compound	symmetry	functional	film's extinction coefficient k at 633 nm	film's refractive index n at 633 nm
MgZn3Be4Te8	P-4	r2SCAN with the gap of HSE06, with independent particles	0.00	2.78
YBi15O24	Pm	r2SCAN with the gap of HSE06, with independent particles	0.00	2.44